First-principles data

Within PBEsol, cubic Mg3P2 (Pn-3m, no. 224) is found to have a computed band gap of 1.00 eV. Experiment gives Mg3P2 (Ia-3) a band gap of 1.6 eV (approximate value).
MoNbCo6 (P-6m2) was studied in PET-OMat-S (machine-learned potential), where its formation energy equals -0.12 eV per atom.
Within MACE-MPA-0 (machine-learned potential), trigonal Ga2InAlP4 (P3m1, no. 156) is found to have a volume of 22.3 Å³ per atom.
orthorhombic In2Ga3P2As3 (Imm2, no. 44) (at 4 GPa) was studied in r²SCAN, where its mean electron effective mass equals 0.09 electron masses.
orthorhombic VNi3Si8 (Cmmm, no. 65) was studied in PBEsol, where its density of states within about 0.4 eV of the Fermi level equals 0.439 states/eV per atom.
Within PBE, hexagonal NbC (P63/mmc, no. 194) (remark: doubtful: it includes the strain energy of another functional's geometry) is found to have an energy relative to the rocksalt structure of 99.56 meV/atom.
rhombohedral GdYP2 (R-3m, no. 166) was studied in PET-OMat-S (machine-learned potential), where its lowest optical phonon at the zone centre (negative if imaginary) equals 112.5 cm⁻¹.
A sheet of Sb2Te3 was studied in LDA, where its hole mass (harmonic mean over directions) equals 0.768 m_e.